DFT results

Ti3FePt12 (P4/mmm) / r2SCAN / computed band gap with spin-orbit coupling 0.00 eV
NpRuSbH2 (Cmcm) / r2SCAN / computed band gap with spin-orbit coupling 0.00 eV
Li2CeHfSe4 (P2/m) / r2SCAN / computed band gap with spin-orbit coupling 0.00 eV
Pt8InAl2 (C2/m) / r2SCAN / computed band gap with spin-orbit coupling 0.00 eV